Simulation summary

When CH$_{3}$O on the Al/Cu-terminated (101) facet of the θ phase of CuAl$_{2}$ is calculated with rev-vdW-DF2, the d(O_ads–Al_surf), shortest is 1.86 angstrom, the intramolecular C–H bond length of the adsorbed species is 1.10 angstrom and the intramolecular C–O bond length of the adsorbed species is 1.45 angstrom.